Calculated properties

We ran GGA-PBEsol on the (11-20) surface of magnesium hexafluorostannate (MgSnF6) (R-3, #148) (slab thickness = 5.3 Å) and found that its electron affinity χ is 4.76 eV.
When a B dopant on a Si site (B_Si) (next to 1 Ge and 3 Si) in Ge2Si3 (I41, #80) (substitution level 1/24) is calculated with r²SCAN, the energy of substitution is 0.81 eV.